Computed values

With revPBE, we obtain for monoclinic ordered W<sub>0.5</sub>Mo<sub>0.5</sub>O<sub>3</sub> (space group No. 6) (+1.5% isotropic strain within the (001) plane) (remark: doubtful) a hole mass (harmonic mean over directions) of 1.816 m_e.
With PBE, we obtain for 51R-carborundum (+4.5% biaxial strain in (0001), no Poisson relaxation) a hole mass (harmonic mean over directions) of 0.511 m_e, an energy relative to the unstrained cell of 69.81 meV/atom and a mean in-plane stress, positive in tension of 21.48 GPa. Experimentally, unstrained SiC (alpha, wurtzite, P63mc) has a hole mass of 1 m_e (300 K).
Calculations on trigonal HfSSe (space group No. 156) with r2SCAN+D3(BJ) yield a hole mass (harmonic mean over directions) of 0.324 m_e, a shear modulus (Hill average) of 25.91 GPa, a Young's modulus (Hill average) of 63.08 GPa, an elastic constant C11 of 140.8 GPa and an elastic constant C12 of 27.49 GPa.
Calculations on trigonal TiGe<sub>3</sub>C<sub>4</sub> (space group No. 156) with PBE yield a hole mass (harmonic mean over directions) of 0.545 m_e.
With PBEsol, we obtain for rhombohedral ordered NaTa<sub>0.5</sub>Nb<sub>0.5</sub>O<sub>3</sub> (space group No. 146) (uniaxial strain ∥ [0001]: +1%) (remark: doubtful) a hole mass (harmonic mean over directions) of 3.133 m_e.
With r²SCAN, we obtain for orthorhombic BaSi<sub>6</sub>N<sub>8</sub> (space group No. 44) (+0.5% isotropic strain within the (100) plane) a hole mass (harmonic mean over directions) of 1.646 m_e, an energy relative to the unstrained cell of 0.611 meV/atom and a mean in-plane stress, positive in tension of 1.914 GPa.
With PBE, we obtain for YSc2Al2N5 (space group R3m) (at 3 GPa) a hole mass (harmonic mean over directions) of 0.436 m_e.
Calculations on orthorhombic NbTaS<sub>5</sub> (space group No. 25) with r²SCAN yield a hole mass (harmonic mean over directions) of 1.586 m_e.